## HfLiScSe4 [Imma]
PBEsol results
hole mass (harmonic mean over directions): 0.318 m_e

## cubic perovskite NiTlF3, -2% (110) biaxial strain
MACE-MPA-0 (machine-learned potential) results
energy relative to the unstrained cell: 4.694 meV/atom
mean in-plane stress, positive in tension: -2.728 GPa

## Li2TlGaSe4 [Ama2]
r2SCAN results
hole mass (harmonic mean over directions): 0.607 m_e

## fcc Ar [Fm-3m], at 3 GPa
LDA results
remark: doubtful
hole mass (harmonic mean over directions): 1.344 m_e

## CuRu9Fe2 [P4/mmm], +1.5% (001) biaxial strain
MACE-MPA-0 (machine-learned potential) results
volume: 14 Å³/atom

## BaSbTe2F [P21/c]
rVV10 results
calculated band gap: 0.5 eV

## Al3Fe4Mn [P4/mmm], uniaxial strain ∥ [001]: -2%
HISS results
remark: doubtful: it relaxed to a cell whose proportions differ from the given one's by over 8%
volume: 14 Å³/atom

## SrZrSbPO8 [Cm]
r2SCAN results
formation energy: -2.6 eV/atom

## AlAsSiS [P3m1]
rev-vdW-DF2 results
volume: 23 Å³/atom

## SbAlO3 [R3m]
PBEsol results
shear modulus (Hill average): 59.00 GPa
Young's modulus (Hill average): 151.5 GPa
Poisson's ratio (Hill average): 0.284
longitudinal speed of sound in a polycrystal: 5.796 km/s
transverse speed of sound in a polycrystal: 3.183 km/s
elastic Debye temperature: 471.9 K

## Y4N2STeSe [P-1], 80% unlike-species pairs, P-1 ordering
r2SCAN results
calculated band gap: 1.7 eV

## TiNiGe [P4/nmm]
MS-PBEl results
density of states within about 0.2 eV of the Fermi level: 0.478 states/eV per atom

## C10F8 [P21/c], at 1 GPa
r2SCAN+D3(BJ) results
lowest optical phonon at the zone centre (negative if imaginary): 37.93 cm⁻¹

## Cd4Bi2O [I4/mmm], on the lattice of Ca4Bi2O
PBEsol results
density of states within about 0.2 eV of the Fermi level: 0.424 states/eV per atom

## AgAu7CuSn2 [Cm], -1.5% uniaxial strain along [100]
PET-OMat-S (machine-learned potential) results
volume: 19 Å³/atom

## ordered Sr0.5Ca0.5Mg2Al2N4 [P1], +1.5% (001) biaxial strain
SevenNet-l3i5+D3(BJ) (machine-learned potential) results
volume: 12 Å³/atom